{"formula": "Zn2SeTe", "sg": "I-42d", "case": "(110) surface, 6.2 Å film", "xc": "PBEsol", "electron affinity [eV]": 3.79}
{"formula": "intermetallic VNi3", "sg": "P63/mmc", "xc": "MEAM (force field)", "lowest optical phonon at the zone centre (negative if imaginary) [cm⁻¹]": -233.1}
{"formula": "hafnium nickel silicide (HfNiSi2)", "sg": "P4/nmm", "case": "Zn_Ni defect, sublattice concentration 1/8", "xc": "LDA", "density of states within about 0.4 eV of the Fermi level [states/eV per atom]": 0.554}
{"formula": "Y6C2PS3 (010)", "sg": "C2/m", "case": "5.6 Å thick film", "xc": "r²SCAN", "theoretical band gap [eV]": 0.00}
{"formula": "VTi7C2N6", "sg": "P1", "case": "neutral Va_Ti defect (site 7 of 7), 32 atoms per supercell", "xc": "r²SCAN", "mean outward shift of the defect site's first shell of neighbours [Å]": 0.057, "largest shift of a host atom [Å]": 0.116}
{"formula": "Ni5Cu2", "sg": "C2/m", "xc": "PBEsol", "formation energy [eV per atom]": 0.03}
{"formula": "intermetallic Au3CuIn", "sg": "P21/c", "xc": "HSE06", "remark": "doubtful: it includes the strain energy of another functional's geometry", "formation energy [eV per atom]": -0.13}
{"formula": "Mn4Co5Ga", "sg": "P4/mmm", "case": "Sn substituting for Ga, 1 in 4", "xc": "PBEsol", "lattice constant a [Å]": 2.834, "lattice constant c [Å]": 14.10, "mean distance from the doped site to its 8 nearest neighbours [Å]": 2.552, "change in volume per atom [%]": 1.518}
{"formula": "PdSeO3", "sg": "P21/m", "xc": "mBEEF", "remark": "doubtful: it includes the strain energy of another functional's geometry", "formation energy [eV per atom]": -0.82}
{"formula": "Zn2Hg2SeTe3", "sg": "Cm", "xc": "PET-OMAD-S (machine-learned potential)", "volume [Å³ per atom]": 29.7}
{"formula": "Hf3Zr2TiAg6", "sg": "Cmm2", "xc": "AM05", "remark": "doubtful: it includes the strain energy of another functional's geometry", "energy of mixing from HfZrAg2 and HfTiAg2 in the P4mm structure [meV/atom]": 7.852}
{"formula": "barium zinc nickel oxide (Ba3Zn2NiO6)", "sg": "C2", "xc": "PBEsol+SOC", "magnetic moment [μB per atom]": 0.17}
{"formula": "intermetallic CaPt2", "sg": "P63/mmc", "case": "neutral B_i defect, 36 atoms per supercell", "xc": "r²SCAN", "density of states within about 0.4 eV of the Fermi level [states/eV per atom]": 0.484}
{"formula": "strontium bismuth oxide (Sr4Bi2O)", "sg": "P21/m", "case": "neutral Bi_i defect, supercell size: 28 atoms, reference: pure elements", "xc": "vdW-DF-C09", "remark": "doubtful: it includes the strain energy of another functional's geometry", "formation energy [eV]": 0.47}
{"formula": "Fe3Co4Pt", "sg": "I4/mmm", "xc": "r²SCAN", "density of states within about 0.4 eV of the Fermi level [states/eV per atom]": 0.562, "spin polarisation near the Fermi level [%]": -56.86, "largest spin moment on one atom [μB]": 3.171}
{"formula": "scandium indium gallium nitride (Sc2In2GaN5)", "sg": "Immm", "case": "Ti_Sc defect, sublattice concentration 1/6", "xc": "SevenNet-l3i5 (machine-learned potential)", "substitution energy [eV]": 0.84}